Simulation summary

compound	symmetry	case	theory	result
BaB2S4	I422	temperature: 300	Boltzmann equation in PET-MAD, on a structure that the potential relaxed and DFT didn't	mean lattice thermal conductivity at 300 K by the Boltzmann equation in a learned potential 9.51 W/(m K); lattice thermal conductivity in its best direction at 300 K by the Boltzmann equation in a learned potential 22.39 W/(m K); lattice thermal conductivity in its worst direction at 300 K by the Boltzmann equation in a learned potential 3.08 W/(m K); ratio of the best direction's lattice thermal conductivity to the worst's at 300 K by the Boltzmann equation in a learned potential 7.27; mean lattice thermal conductivity with one isotope of each element at 300 K by the Boltzmann equation in a learned potential 9.88 W/(m K); mean width of the phonons, as a share of their frequency, at 300 K by the Boltzmann equation in a learned potential 1.7 %
orthorhombic Zn₂NF (zinc nitride fluoride)	Pmc2₁	-	the Wannier-Mott model (on r2SCAN's masses and permittivity)	binding energy of the exciton by the Wannier-Mott model 0.180 eV; radius of the exciton by the Wannier-Mott model 9.9 Å